Crystal & Symmetry & Method & Result \\
\hline
ZnRh$_{2}$Cr & Fm-3m & DFT (r2SCAN) & largest sphere-integrated spin magnetisation 2.62 μ_B \\
PdFe$_{3}$P$_{2}$ & Pmc2$_{1}$ & DFT (r2SCAN) & largest sphere-integrated spin magnetisation 2.69 μ_B; energy change from the most favourable altermagnetic order to the most favourable competing order -108 meV per magnetic atom \\